First-principles data

PBEsol on r2SCAN geometries predicts that the model's 13 Zr atoms bonded to six O in the amorphous ZrO2 in a stack of a-ZrO2 between platinum (111) contacts (remark: atoms' shifts narrowly missed their lab check; one small model of the interface; the shift's zero is unsure by a few tenths of an eV) has a Zr 3d ΔBE (initial state, mean) vs. the a-ZrO2 average at 3–5.5 Å from the metal of -0.14 eV, a lowest zirconium 3d core-level binding-energy shift (initial state) from the average over the amorphous ZrO2 region 3 to 5.5 Å from the metal of -0.60 eV and a highest zirconium 3d core-level binding-energy shift (initial state) from the average over the amorphous ZrO2 region 3 to 5.5 Å from the metal of 0.09 eV.

r2SCAN ΔSCF gives an In atom (with a share of the trapped electrons; neighbours O at 2.20, 2.25, 2.26, 2.27 and 2.38 Å; nearest metal Zn at 2.72 Å; 2.13 Å from the defect) at an O vacancy holding one H (charge -1; as H on metal; the missing O was bonded to 1 In and 3 Zn; nearest metals Zn at 1.5 Å, Zn at 2.0 Å, Zn at 2.1 Å, In at 2.1 Å and In at 3.5 Å) in a-In-Zn-O (cation ratio In:Zn = 1:3) (remark: not checked against measurements; a learned potential made the glass; it may ionize in a larger cell; metals trap two of the electrons, and in HSE06 such forms are almost never as stable as charge +1; without the cell's charged background, about 0.2 eV higher per unit of positive charge) an In 3d core-level binding energy shift relative to the In average in the defect-free film of -0.35 eV.

rev-vdW-DF2 predicts that N2H4 on an otherwise clean Mo(110) surface (molecular adsorbate, areal density 0.89 nm⁻²) (remark: the same calculation in r2SCAN+rVV10 missed its lab check) has an adsorption energy, negative when adsorption is favourable of -1.75 eV.

LAK predicts that O_i in a TiN(001)/a-SiO2/TiN(001) stack with 1.7 extra O atoms/nm² (N = 8.6×10¹³ cm⁻², 2.0 Å from the electrode's outermost plane at interface 1) (remark: one site in one model; not checked against measurements) has an E_f(E_F,electrode) relative to molecular O2 of -3.99 eV.